Calculated properties

Calculations on a selenium-on-oxygen substitution in monoclinic ZrO₂ (charge state +2, at the O site coordinated by 3 Zr at 2.05–2.16 Å) with r2SCAN (remark: such values missed their lab check) yield a defect-induced change in the 1s binding energy of one oxygen atom 2.9 Å from the center of the defect (initial-state model, relative to the perfect crystal) of 0.42 eV, an initial-state O 1s core-level binding-energy shift relative to the perfect crystal, averaged over 2 atoms 3.3 Å from the defect center of 0.41 eV, a defect-induced change in the 1s binding energy of one oxygen atom 3.5 Å from the center of the defect (initial-state model, relative to the perfect crystal) of 0.14 eV, a defect-induced change in the 1s binding energy of one oxygen atom 3.6 Å from the center of the defect (initial-state model, relative to the perfect crystal) of 0.46 eV, a defect-induced change in the 1s binding energy of one oxygen atom 4.3 Å from the center of the defect (initial-state model, relative to the perfect crystal) of 0.67 eV and a defect-induced change in the 1s binding energy of one oxygen atom 4.6 Å from the center of the defect (initial-state model, relative to the perfect crystal) of 0.64 eV.
With r2SCAN, we obtain for a magnesium-on-hafnium substitution neighboring a sulfur-on-oxygen substitution in monoclinic HfO₂ (charge state +2, at the O site coordinated by 3 Hf at 2.04–2.14 Å) (remark: such values missed their lab check) a defect-induced change in the 1s binding energy of one oxygen atom 2.0 Å from the center of the defect (initial-state model, relative to the perfect crystal) of 2.57 eV, a defect-induced change in the 1s binding energy of one oxygen atom 2.1 Å from the center of the defect (initial-state model, relative to the perfect crystal) of 2.46 eV, a defect-induced change in the 1s binding energy of one oxygen atom 2.3 Å from the center of the defect (initial-state model, relative to the perfect crystal) of -0.10 eV, a defect-induced change in the 1s binding energy of one oxygen atom 2.4 Å from the center of the defect (initial-state model, relative to the perfect crystal) of -0.01 eV, an O 1s binding energy shift from the defect-free crystal in the initial-state approximation, for one atom 2.7 Å from the defect centre (lower value of 2 site types at this distance) of 0.05 eV and an initial-state ΔEB(O 1s) w.r.t. perfect crystal (one atom at r = 2.7 Å from defect center, higher-valued of 2 site types at this r) of 0.12 eV.
Calculations on a silicon-on-lanthanum substitution neighboring hydrogen in an interstitial position in hexagonal La₂O₃ (defect charge of -2) with r2SCAN (remark: such values missed their lab check) yield a defect-induced change in the 1s binding energy of one oxygen atom 5.5 Å from the center of the defect (initial-state model, relative to the perfect crystal) of -0.45 eV.
Calculations on a rhenium-on-aluminum substitution in corundum (Al₂O₃) (defect charge of +4) with r2SCAN (remark: such values missed their lab check) yield an initial-state O 1s core-level binding-energy shift relative to the perfect crystal, averaged over 3 atoms 1.8 Å from the defect center of 4.27 eV, an initial-state O 1s core-level binding-energy shift relative to the perfect crystal, averaged over 3 atoms 1.9 Å from the defect center of 3.44 eV and an initial-state O 1s core-level binding-energy shift relative to the perfect crystal, averaged over 3 atoms 3.2 Å from the defect center of 1.66 eV.